We ran GGA-PBEsol on orthorhombic CrPSiO (space group Pmc2_1, No. 26) (spins up-down-up-down) (remark: doubtful) and found that its magnetic energy difference ΔE vs. the FM-start calculation is -209.1 meV per Cr atom.
When CrPt3 (space group P63/mmc) (spins up-down-up-down) is calculated with r²SCAN (remark: doubtful), the magnetic energy difference ΔE vs. the FM-start calculation is -25.84 meV per Cr atom.
When orthorhombic CrAsSe (space group Pca2_1, No. 29) (spins 90° spiral) is calculated with HSE (remark: doubtful: the k-mesh, or the interpolation on it, may be too coarse), the magnetic energy difference ΔE vs. the FM-start calculation is 43.49 meV per Cr atom.
We ran optPBE-vdW on cubic CrBaF6 (space group Fm-3m, No. 225) (spins up-up-down) (remark: doubtful: the smearing may have much effect on the result) and found that its magnetic energy difference ΔE vs. the FM-start calculation is 4.016 meV per Cr atom.
When rhombohedral Cr3Ta4C7 (space group R3, No. 146) (spins 120° order) is calculated with LDA (remark: doubtful), the magnetic energy difference ΔE vs. the FM-start calculation is -0.031 meV per Cr atom.
When cubic Rh3Cr (space group Pm-3m, No. 221) (spins tetrahedral) is calculated with GGA-PBEsol (remark: doubtful), the magnetic energy difference ΔE vs. the FM-start calculation is 122.7 meV per Cr atom.
When orthorhombic CrPdO4 (space group Cmmm, No. 65) (spins 120° spiral) is calculated with AM05 (remark: doubtful: it includes the strain energy of another functional's geometry), the magnetic energy difference ΔE vs. the FM-start calculation is 11.72 meV per Cr atom.
When orthorhombic CrCuSrS3 (space group Cmcm, No. 63) (spins up-up-down) is calculated with SCAN0 (remark: doubtful: the k-mesh, or the interpolation on it, may be too coarse), the magnetic energy difference ΔE vs. the FM-start calculation is 13.28 meV per Cr atom.